Formula; Symmetry; Case; Theory; Remark; Result
orthorhombic ordered Sc0.25Ga0.25Al0.5N; Cmmm, No. 65; -0.75% [100] uniaxial strain; DFT-HSE06; -; "d_max from Al to its first coordination shell 2.108 angstrom; average lateral strain 0.164 %"
trigonal HfZrMoTe6; P3m1, No. 156; -; r2SCAN+rVV10; -; "ρ_calc 7.294 g/cm³; ⟨dNN⟩ 2.838 angstrom; lattice parameter along the a axis 3.844 angstrom; lattice parameter c 20.12 angstrom; ⟨d⟩ from the Mo site to its 6 NNs 2.777 angstrom"
rhombohedral Al7P4Sb3; R3m, No. 160; -; DFT-r2SCAN; doubtful; phonon thermal conductivity along the c-axis at 300 K 12.46 W m⁻¹ K⁻¹
tetragonal Hf2WPd; P4/mmm, No. 123; +4.5% [110] uniaxial strain, lateral dimensions fixed; PET-OMat-S (machine-learned potential); -; frequency of the lowest Γ-point optical mode (negative values denote imaginary frequencies) 73.21 1/cm